First-principles data

We ran r²SCAN on tetragonal MnPt [P4/mmm, tetragonal] (under +4.5% shear between [100] and [001]) and found that its magnetic moment is 0.00 μB per atom.
We ran PBE on monoclinic ordered PtNi₃Ge₀.₅Si₃.₅ [Pm, monoclinic] (-1% (001) biaxial strain) and found that its volume is 13.1 Å³ per atom.
We ran PET-OMat-S+D3(BJ) (machine-learned potential) on orthorhombic ordered Ta₀.₅Nb₀.₅P [Imm2, orthorhombic] (+3% biaxial (100) strain at constant perpendicular cell length) and found that its lowest optical phonon at the zone centre (negative if imaginary) is 153.2 cm⁻¹.
We ran SevenNet-l3i5 (machine-learned potential) on SrCaO2 [R-3m] and found that its elastic constant C44 is 61.15 GPa, its Poisson's ratio (Hill average) is 0.232, its longitudinal speed of sound in a polycrystal is 6.354 km/s, its transverse speed of sound in a polycrystal is 3.752 km/s and its elastic Debye temperature is 492.4 K.